Computed values

Compound	Space group	Functional	Remark	Result
CuLaNiSi2	I-4m2	TM	-	heat of formation -0.74 eV per atom
CN3Ti3V	R3m	PET-MAD-S 1.6 (machine-learned potential)	-	bulk modulus B0 258 GPa
Al3Hf2MnTi	P6mm	HSE06	doubtful	net magnetic moment μ 0.31 μ_B/atom
ordered Cd0.25Zn0.75O	R-3m	mBJ	doubtful	harmonic mean of the directional hole effective masses 1.022 m₀